Simulation summary

PBEsol+DMFT gives P substituting for As (site 1 of 2) in AsCo$_2$ (P-62m) (1/9 substitution) a max. long-lived d moment (PM state) of 0.503 Bohr magnetons and a maximum instantaneous local moment of a d shell of 1.467 Bohr magnetons.
PBEsol+DMFT gives AlFeMn$_2$ (P4mm) a max. long-lived d moment (PM state) of 2.947 Bohr magnetons and a maximum instantaneous local moment of a d shell of 3.307 Bohr magnetons.
PBEsol+DMFT predicts that CdMnNi$_6$ (P4/mmm) has a max. long-lived d moment (PM state) of 3.447 Bohr magnetons and a maximum instantaneous local moment of a d shell of 3.630 Bohr magnetons.
PBEsol+DMFT predicts that a (110) film of OsAl (about 11 Å thick, with Fe for the outermost Os) has a max. long-lived d moment (PM state) of 2.002 Bohr magnetons and a maximum instantaneous local moment of a d shell of 2.373 Bohr magnetons.
PBEsol+DMFT predicts that Ti substituting for Al in CuAlTe2 (I-42d) (1 in 8) has a max. long-lived d moment (PM state) of 1.124 Bohr magnetons and a maximum instantaneous local moment of a d shell of 1.695 Bohr magnetons.
PBEsol+DMFT gives the (10-10) surface of CoPtCu4 (P-3m1) (6.7 Å film) a max. long-lived d moment (PM state) of 1.511 Bohr magnetons, a maximum instantaneous local moment of a d shell of 1.828 Bohr magnetons and a quasiparticle mass enhancement factor m*/m$_b$ of 3.314.
PBEsol+DMFT gives a (110)-oriented Al$_3$NbRh$_2$ surface (P4/mmm) (4.2 Å thick film) a max. long-lived d moment (PM state) of 0.059 Bohr magnetons, a maximum instantaneous local moment of a d shell of 1.760 Bohr magnetons and a quasiparticle mass enhancement factor m*/m$_b$ of 1.080.
PBEsol+DMFT gives S substituting for O in defect antifluorite CoLi$_6$O$_4$ (1/16 substitution) a max. long-lived d moment (PM state) of 2.858 Bohr magnetons and a maximum instantaneous local moment of a d shell of 2.883 Bohr magnetons.
PBEsol+DMFT predicts that Pd substituting for Ca in Ca2Al2O5 (Ima2) (25% Pd) has a max. long-lived d moment (PM state) of 1.679 Bohr magnetons and a maximum instantaneous local moment of a d shell of 1.757 Bohr magnetons.
PBEsol+DMFT predicts that A15 Cr$_3$Rh has a max. long-lived d moment (PM state) of 0.532 Bohr magnetons, a maximum instantaneous local moment of a d shell of 2.106 Bohr magnetons and a quasiparticle mass enhancement factor m*/m$_b$ of 1.519.
PBEsol+DMFT gives Ge$_2$NbTa$_2$Zr (P4mm) a max. long-lived d moment (PM state) of 0.103 Bohr magnetons, a maximum instantaneous local moment of a d shell of 1.736 Bohr magnetons and a quasiparticle mass enhancement factor m*/m$_b$ of 1.045.
PBEsol+DMFT gives Cr substituting for In in chalcopyrite AgInS$_2$ (1/10 substitution) a max. long-lived d moment (PM state) of 3.242 Bohr magnetons and a maximum instantaneous local moment of a d shell of 3.446 Bohr magnetons.
PBEsol+DMFT gives Cs$_2$F$_6$NaTi (Fm-3m) a max. long-lived d moment (PM state) of 0.976 Bohr magnetons and a maximum instantaneous local moment of a d shell of 1.209 Bohr magnetons.
PBEsol+DMFT predicts that a (100)-oriented CrLi$_2$NaO$_4$ surface (I-42m) (5.0 Å thick film) has a max. long-lived d moment (PM state) of 0.985 Bohr magnetons and a maximum instantaneous local moment of a d shell of 1.785 Bohr magnetons.
PBEsol+DMFT predicts that Ti substituting for Cu in 2H beta-CCuNS (1/8 substitution) has a max. long-lived d moment (PM state) of 2.384 Bohr magnetons and a maximum instantaneous local moment of a d shell of 2.578 Bohr magnetons.
PBEsol+DMFT predicts that Se substituting for S (site 2 of 3) in Cr$_5$S$_8$ (C2/m) (1/16 substitution) (remark: not the ground state) has a max. long-lived d moment (PM state) of 3.131 Bohr magnetons and a maximum instantaneous local moment of a d shell of 3.374 Bohr magnetons.